{"formula": "VFeCoGa", "sg": "P4₂22", "xc": "PBEsol", "density of states within about 0.4 eV of the Fermi level [states/eV per atom]": 0.844, "spin polarisation near the Fermi level [%]": 29.81, "largest spin moment on one atom [μB]": 0.811}
{"formula": "rock-salt YN", "sg": "Fm-3m", "case": "+0.8% biaxial strain in the (110) plane", "xc": "r2SCAN", "remark": "without LO-TO splitting", "highest zone-center phonon frequency [cm⁻¹]": 205}
{"formula": "YTaO₄", "sg": "Cmc2₁", "case": "uniaxial strain ε = +1.5% along [001]", "xc": "r2SCAN", "longest distance from Ta to its first shell of neighbours [Å]": 2.132, "mean transverse strain [%]": -0.397}
{"formula": "Zr2Fe3Co", "sg": "P63/mmc", "xc": "PBEsol+DMFT", "largest lasting moment of a d shell in the paramagnet [μB]": 0.760, "largest instantaneous moment of a d shell [μB]": 1.952, "mass enhancement of the quasiparticles": 1.927}